Ta$_2$Se$_5$ [Pmmn], isolated sheet, 2-layer
functional: PBE+D3(BJ)
electron affinity: 5.43 eV

Ge$_2$CO$_2$ [I$\bar{4}$m2], isolated sheet, 3-layer
functional: PBE+D3(BJ)
electron affinity: 5.95 eV

H2P2ZrO6, neutral P vacancy in a sheet, 33-atom cell
functional: GGA-PBE
remark: doubtful
electron affinity: 5.20 eV

Cd$_2$SnO$_4$ (cadmium orthostannate), (010) slab, ~10 Å thick, outermost Cd replaced by Ge
functional: GGA-PBE
electron affinity: 4.67 eV